First-principles data

CdS [R3m], (11-20) surface, 8.2 Å film; DFT (PBEsol); E_vac − E_CBM 4.28 eV [lab value: CdS (P63mc): electron affinity = 4.5 eV (n-type)]
TiMn2S6, neutral Mn vacancy in a sheet, 27-atom cell; DFT-LDA; E_vac − E_CBM 5.68 eV